{"formula": "SiO₂(101) (α-cristobalite) with a surface hydroxyl density of 4.9 nm⁻² in the form of single silanols", "case": "etch step (*O)3Si(OH) + SF4(g) → (*O)3SiF + SF3(OH)(g) (SF4 replacing OH), surface area of 1.63 nm² per cell", "xc": "transition-state theory on rev-vdW-DF2//r2SCAN+rVV10", "remark": "r2SCAN+rVV10 missed its lab check on barriers", "log10 of the pseudo-first-order rate constant in s⁻¹ per free site, from the gas at 1 Torr and 25 °C": -7.6, "log10 of the pseudo-first-order rate constant in s⁻¹ per free site, from the gas at 1 Torr and 250 °C": -4.2, "log10 of the pseudo-first-order rate constant in s⁻¹ per free site, from the gas at 1 Torr and 600 °C": -2.3, "common logarithm of the elementary-step rate constant in s⁻¹ at 25 °C, referenced to the adsorbed state": -2.4, "common logarithm of the elementary-step rate constant in s⁻¹ at 250 °C, referenced to the adsorbed state": 3.3, "common logarithm of the elementary-step rate constant in s⁻¹ at 600 °C, referenced to the adsorbed state": 6.3}
{"formula": "Si(110) surface with all other surface sites capped by H", "case": "reaction GeCl4(g) → GeCl3* + Cl* (dissociative adsorption) at two top atoms that surface each other across a trough (bare Si and bare Si), A = 1.25 nm² per surface cell", "xc": "transition-state theory on HSE06-D3(BJ)//r2SCAN+rVV10", "remark": "r2SCAN+rVV10 missed its lab check on barriers", "lg(r/s⁻¹) per free surface site, gas → TS, 1 Torr, 600 °C": 4.3, "lg(r/s⁻¹) per free surface site, gas → TS, 1 Torr, 800 °C": 4.0, "lg(r/s⁻¹) per free surface site, gas → TS, 1 Torr, 1000 °C": 3.9, "log k (base 10, s⁻¹) referenced to the adsorbed state, T = 400 °C": 12.2, "log k (base 10, s⁻¹) referenced to the adsorbed state, T = 600 °C": 12.4, "log k (base 10, s⁻¹) referenced to the adsorbed state, T = 800 °C": 12.4}
{"formula": "Cl-covered Si(001)-2×1", "case": "reaction H2(g) + Cl* → H* + HCl(g) (exchange with a surface group; the two bonds swap partners) at a surface Ge atom next to Ge, A = 2.36 nm² per surface cell", "xc": "transition-state theory on r2SCAN+rVV10", "remark": "not checked against measurements", "lg(r/s⁻¹) per free surface site, gas → TS, 1 Torr, 400 °C": -9.3, "lg(r/s⁻¹) per free surface site, gas → TS, 1 Torr, 600 °C": -6.2, "lg(r/s⁻¹) per free surface site, gas → TS, 1 Torr, 800 °C": -4.2, "lg(r/s⁻¹) per free surface site, gas → TS, 1 Torr, 1000 °C": -2.9}
{"formula": "otherwise H-covered Ge(001)-2×1", "case": "reaction H2Se(g) → SeH* + H* (dissociative adsorption) at the two atoms of one dimer (bare Ge and bare Ge), 2.56 nm² cell", "xc": "transition-state theory on HSE06-D3(BJ)//r2SCAN+rVV10 with a ωB97M-V cluster correction", "remark": "r2SCAN+rVV10 missed its lab check on barriers", "lg(r/s⁻¹) per free surface site, gas → TS, 1 Torr, 500 °C": 4.5, "log k (base 10, s⁻¹) referenced to the adsorbed state, T = 300 °C": 9.5, "log k (base 10, s⁻¹) referenced to the adsorbed state, T = 400 °C": 9.8, "log k (base 10, s⁻¹) referenced to the adsorbed state, T = 500 °C": 10.1}
{"formula": "β-Si₃N₄(0001) slab capped with 6.0 NH₂/nm² and 6.0 NH/nm²", "case": "etch step (*N)SnF3 + HF(g) → *NH + SnF4(g) (HF breaking the last Sn-N back bond; once the site has reacted with 2 HF; Sn in place of the reacting Si atom; the site also has a dative bond to *NH; the site also has a dative bond to *NH2), simulation cell of 1.50 nm²", "xc": "transition-state theory on RPBE//r2SCAN+rVV10", "remark": "r2SCAN+rVV10 missed its lab check on barriers; the products lie above the transition state", "common logarithm of the rate in s⁻¹ per empty site for crossing the barrier from the gas at 1 Torr and 250 °C": -5.3, "common logarithm of the rate in s⁻¹ per empty site for crossing the barrier from the gas at 1 Torr and 600 °C": -2.2, "decadic logarithm of the barrier-crossing rate constant in s⁻¹ from the adsorbed state at 25 °C": -8.0, "decadic logarithm of the barrier-crossing rate constant in s⁻¹ from the adsorbed state at 250 °C": 0.7, "decadic logarithm of the barrier-crossing rate constant in s⁻¹ from the adsorbed state at 600 °C": 5.3}